GGA-PBEsol predicts that Zr3Ge3N8 in R3 (+1% biaxial strain in the (0001) plane) (remark: doubtful) has a directional harmonic mean hole mass ⟨1/mh*⟩⁻¹ of 2.182 m_0.
GGA-PBEsol gives Th2N2BrCl in P21/m (ε_biax = +3% in the (001) plane) a strain energy per atom of 14.97 meV atom⁻¹ and a mean in-plane stress σ∥ (positive = tensile) of 3.798 GPa.